Calculated properties

PBE0-D3(BJ)//ωB97X-D3(BJ) gives the gas-phase DEA channel BH₂(CF₃) + e⁻ → BH₂ + CF₃⁻ (remark: not checked against measurements) a thermochemical threshold energy at 0 K of 2.73 eV.